The reaction [C5H9O2]* + Hf(NMe2)4 → NMe2* + [C5H9O2]Hf(NMe2)3* (Hf(NMe2)4 = tetrakis(dimethylamido)hafnium) at a full inhibitor layer of pivalic acid (bound by tBuCOOH → C5H9O2* + ½ H2; 3.8 per nm²), less one molecule per cell, on pristine Ru(0001) (1.57 nm² cell) was studied in optB88-vdW//r²SCAN+rVV10 (remark: not checked against measurements; a chelated product may be lower; a product has no bond to the surface, and might desorb), where its reaction energy before product desorption, relative to the separated reactants equals -0.75 eV.
Within r²SCAN+rVV10, the reaction ZnEt2 → ZnEt* + Et* (dissociative adsorption) on pristine Ir(111) surface (1.02 nm² cell) (remark: not checked against measurements) is found to have a product energy referenced to the separated reactants of -2.82 eV and a product energy referenced to the separated reactants, at the energetically preferred site found of -2.88 eV.